DFT results

r²SCAN gives monoclinic Cu₃VO₆ [C2/c] a crystal density of 4.57 g cm⁻³, an energy relative to competing phases of 253 meV/atom and a cohesive energy (E_coh) of 4.44 eV/atom.
r2SCAN+rVV10 predicts that monoclinic Zn₃NiTe₅ [Pm] has a computed energy gap of 0.00 eV.
r²SCAN gives Sm2MgSnO6 [P21/c] an average volume per atom of 12.4 A^3/atom.
r²SCAN predicts that monoclinic AlRuO₄ [P2₁/c] has a site magnetic moment (max.) of 1.40 Bohr magnetons, a net magnetization of 0.00 T and an energy gain of the FM state over the most stable alternative spin configuration of -166 meV per magnetic atom.
r2SCAN+U gives monoclinic ZnMoO₃ [C2/c] (remark: the magnetic order is undecided) a total magnetic moment per atom of 0.40 Bohr magnetons per atom.
r2SCAN+U gives rhombohedral Ba₃Mn₂IrO₉ [R3̄m] an E_f of -2.31 eV/atom.
r²SCAN gives Sr2C [Fm-3m] a total magnetic moment per atom of 0.00 Bohr magnetons per atom.
r2SCAN+rVV10 predicts that monoclinic PtHfTeSe₆ [P2/m] has an average volume per atom of 24.5 A^3/atom.
r²SCAN predicts that orthorhombic MnTcO₃ [Pnma] has an average volume per atom of 10.6 A^3/atom.
r2SCAN+rVV10 gives CuSc2Te2F4 [P4/mmm] a total magnetic moment per atom of 0.00 Bohr magnetons per atom.
r2SCAN+rVV10 predicts that NiGa2Sb3 [Pm] has an E_f of -0.16 eV/atom.
r²SCAN predicts that hexagonal Al₂HfN₃ [P6₃/mmc] has a total magnetic moment per atom of 0.00 Bohr magnetons per atom.